Calculations on Fe2Ir (C2/m) with DFT-r2SCAN yield a mean atomic volume of 12.9 Å³/atom.

Calculations on tetragonal MgSc4Se5 (No. 87) with DFT-r2SCAN yield an elastic tensor component C16 of 15.3 GPa.

Calculations on rhombohedral CoIn2SnO6 (No. 146) with r²SCAN+U yield a closest Sn–O contact distance of 2.04 Å, a closest Co–O contact distance of 2.07 Å and a closest In–O contact distance of 2.12 Å.

Calculations on Sr3CaFe4O12 (Amm2) with r²SCAN+U yield an electric field gradient V_zz at Ca of -1.11 ×10²¹ V/m², an asymmetry parameter of the electric field gradient at Ca of 0.25, a magnitude of the Ca quadrupole coupling constant of 1.10 MHz, a Ca NQR frequency ν_NQR (highest line) of 0.233 MHz, an electric field gradient V_zz at Fe of 0.41 ×10²¹ V/m² and an asymmetry parameter of the electric field gradient at Fe of 0.61.

Calculations on tetragonal ScHfZnAl (No. 99) with DFT-r2SCAN yield a slope of ln(magnetic moment) vs. ln(volume) of 4.05 and a bulk modulus of elasticity of 99.9 GPa.

Calculations on Ca2V3O8 (P63) with r²SCAN+U yield an electric field gradient V_zz at V of 1.84 ×10²¹ V/m², an asymmetry parameter of the electric field gradient at V of 0.67, a magnitude of the V quadrupole coupling constant of 2.31 MHz and a V NQR frequency ν_NQR (highest line) of 0.472 MHz.

Calculations on rhombohedral Bi3AsTe6 (No. 160) with GW (G₀W₀@r²SCAN) yield a calculated band gap of 0.67 eV.

With r²SCAN+rVV10, we obtain for tetragonal CsAmCl3 (No. 127) a mean atomic volume of 34.0 Å³/atom.

With DFT-HSE06, we obtain for triclinic C13H12MnN8 (No. 2) a calculated band gap of 1.94 eV.

With r²SCAN shifted to the HSE06 gap, we obtain for Ca2NbN3 (C2/c) an index of refraction for b-polarized light (589 nm) of 2.69, a refractive index at 589 nm normal to the bc plane of 2.85 and a refractive index n in the crystallographic c direction at λ = 589 nm of 3.80.

With DFT-HSE06, we obtain for monoclinic BiNbO4 (No. 15) a calculated band gap of 3.71 eV. Measurements on BiNbO4 (phase not stated) find a band gap of 2.6 eV.

Calculations on cubic RuRhGa2 (No. 225) with DFT-r2SCAN yield an ε″ (interband, 3 eV) of 8.8 and an ε″ (interband, 5 eV) of 5.2.

Calculations on tetragonal Pd5Cu4In (No. 123) with DFT-r2SCAN yield an avg. Bader charge (Pd) of -0.33 e, an avg. Bader charge (Cu) of 0.24 e and an avg. Bader charge (In) of 0.71 e.

With r²SCAN+U, we obtain for orthorhombic Cs2MnO4 (No. 62) a closest Mn–O contact distance of 1.64 Å and a closest Cs–O contact distance of 2.98 Å.

Calculations on orthorhombic Sc3Pt (No. 63) with DFT-r2SCAN yield a Sc 3d electron count per atom (filled states) of 1.8, an occupied Sc 3d band center relative to the Fermi level of -1.51 eV, a Pt 5d electron count per atom (filled states) of 9.0 and an occupied Pt 5d band center relative to the Fermi level of -3.99 eV.

With r²SCAN+rVV10, we obtain for monoclinic Rb3Y2NpTe6 (No. 12) an energy above the hull (EAH) of 2 meV atom⁻¹, a cohesive energy per atom of 4.18 eV atom⁻¹, a D_calc of 5.31 g/cm³ and an E_form (SOC) of -1.556 eV atom⁻¹.

With DFT-r2SCAN, we obtain for CaGdAgF6 (P-6) an enthalpy of formation of -3.64 eV atom⁻¹.

Calculations on cubic SrCl2 with r²SCAN+rVV10 shifted to the HSE06 gap yield a threshold energy for direct absorption of 10 per micrometer of 7.62 eV, a coefficient of direct absorption for 589 nm light of 0.00 per μm and a limiting efficiency of a 0.5-micrometre-thick solar cell based on the direct absorption spectrum of 0.0 %.

With r²SCAN+rVV10, we obtain for triclinic C7H8BrNO (No. 2) a C 2p electron count per atom (filled states) of 2.7, an occupied C 2p band center relative to the valence band maximum of -4.91 eV, a H 1s electron count per atom (filled states) of 0.6, an occupied H 1s band center relative to the valence band maximum of -5.18 eV, an O 2p electron count per atom (filled states) of 4.6 and an occupied O 2p band center relative to the valence band maximum of -4.52 eV.

Calculations on rhombohedral BaMgAg4In2 (No. 166) with DFT-r2SCAN yield a Bader volume averaged over Ba sites of 29.8 Å³, a Bader volume averaged over Mg sites of 6.2 Å³, a Bader volume averaged over Ag sites of 25.9 Å³ and a Bader volume averaged over In sites of 25.1 Å³.

Calculations on orthorhombic Ni7Pt3 (No. 25) with DFT-r2SCAN yield an enthalpy of formation of -0.03 eV atom⁻¹. In the lab, Pt0.3Ni0.7 (alloy, Fm-3m) shows a formation enthalpy of -7.811 kJ/mol (298 K, solid solution, from solid Pt and Ni).

Calculations on orthorhombic LiBeN2H5F4 (No. 33) with DFT-r2SCAN yield an elastic shear modulus of 17.1 GPa, a tensile modulus of 44.5 GPa, a Poisson's ratio of 0.30, a D_calc of 1.91 g/cm³, a bulk modulus of elasticity of 36.4 GPa and an elastic anisotropy (universal index) of 0.33. When LiBeN2H5F4 (Pna21) is measured, the density is 1.87 g/cm³.

Calculations on orthorhombic NbAs (No. 63) with DFT-r2SCAN yield an avg. Bader charge (Nb) of 1.03 e and an avg. Bader charge (As) of -1.03 e.

Calculations on trigonal Tl3Mn2VF9 (No. 164) with r²SCAN+U yield a Tl 6s electron count per atom (filled states) of 1.9, an occupied Tl 6s band center relative to the valence band maximum of -5.11 eV, a Tl 6p electron count per atom (filled states) of 0.5, an occupied Tl 6p band center relative to the valence band maximum of -6.33 eV, a Mn 3d electron count per atom (filled states) of 5.1 and an occupied Mn 3d band center relative to the valence band maximum of -3.62 eV.

With DFT-r2SCAN, we obtain for La2Rh9B6 (P6/mmm) a mean imaginary dielectric constant ε₂ due to interband transitions at wavelengths of 800 to 2500 nm of 23.

Calculations on orthorhombic Ba6Zn2Al (No. 71) with DFT-r2SCAN yield a Drude plasma energy ħΩ_p of 1.42 eV, a v_F,rms of 2.02 ×10⁵ m/s, a λ × ρ_0 of 55.9 ×10⁻¹⁶ Ω m², a smallest principal plasma frequency of 1.22 eV, a maximum plasma energy ħω_p of 1.53 eV and a ρλ product along the best axis of 50.7 ×10⁻¹⁶ Ω m².

Calculations on tetragonal Pt5GeP (No. 123) with DFT-r2SCAN (remark: elastically unstable) yield an elastic tensor component C11 of 285 GPa, an elastic tensor component C12 of 237 GPa, an elastic tensor component C13 of 158 GPa, an elastic tensor component C33 of 300 GPa, an elastic tensor component C44 of -2.3 GPa and an elastic tensor component C66 of 126 GPa.

With r²SCAN+U, we obtain for FeV(PO4)2F2 (P-1) an electron effective mass m* of 4.50 mₑ.

Calculations on BiSn4Te7 (P-3m1) with r²SCAN+rVV10 yield a 400–700 nm absorption cross section per volume of a sphere in water in the small-particle limit of 9.6 μm²/μm³ and a 700–1350 nm absorption cross section per volume of a sphere in water in the small-particle limit of 4.5 μm²/μm³.

Calculations on tetragonal Nb3Mo4 (No. 139) with DFT-r2SCAN yield a L* of 81, a redness (a*) of 1, a b* value of 0.00 and a chroma in the CIE L*a*b* colour space of 1.

Calculations on Sn2H3CPO3Cl2 (P-1) with r²SCAN+rVV10 yield an elastic tensor component C44 of 10.5 GPa, an elastic tensor component C55 of 17.4 GPa, an elastic tensor component C66 of 11.4 GPa, an elastic tensor component C14 of -1.6 GPa, an elastic tensor component C15 of -3.2 GPa and an elastic tensor component C16 of -0.7 GPa.

Calculations on KNa2MnS4 (I-42m) with r²SCAN+rVV10 yield a mean combined spin moment of each Mn atom and the polarization it induces of 2 μB.